Computed values

Pt4Se3S (space group #221)
functional: BEEF-vdW
remark: doubtful: the cell and its end members may not have kept one structure
mixing energy relative to PtS and PtSe in the Fm-3m structure: 22.30 meV per atom